Computed values

isolated neutral B–In diatomic system, best candidate found for the electronic ground state | scalar-relativistic r2SCAN | excitation energy from the lowest to the next electron configuration found at 0.9 Å: 0.99 eV | excitation energy from the lowest to the next electron configuration found at 1 Å: 0.72 eV | excitation energy from the lowest to the next electron configuration found at 1.1 Å: 0.59 eV | excitation energy from the lowest to the next electron configuration found at 1.2 Å: 0.61 eV | excitation energy from the lowest to the next electron configuration found at 1.3 Å: 0.74 eV | excitation energy from the lowest to the next electron configuration found at 1.4 Å: 0.95 eV
the gas-phase ion-pair formation e⁻ + GaMe2(OiPr) → GaMe2⁺ + OiPr⁻ + e⁻ | ωB97M-V//ωB97X-D3(BJ) (remark: not checked against measurements) | thermochemical onset at 0 K: 8.27 eV